Computed values

| compound | system | functional | remark | result |
|---|---|---|---|---|
| gaseous InMe2(NHtBu)⁻ | doublet, anion of: (tert-butylamido)dimethylindium | ωB97X-D3(BJ) | - | In–C interatomic distance (central atom to ligand) 2.221 angstrom; In–N distance 2.148 angstrom; C–In–C angle 111 °; C-In-N bond angle (min.) 101 °; widest angle at indium between In–C and In–N bonds 108 ° |
| formation of CHCHCHCHCH(ad) from an adsorbed Cp ligand on (111)-oriented rhodium | - | r²SCAN+rVV10//rev-vdW-DF2 | not checked against measurements; the slab's lower magnetic state isn't used | reaction energy relative to isolated adsorbed species, without coadsorbate interactions 0.31 eV |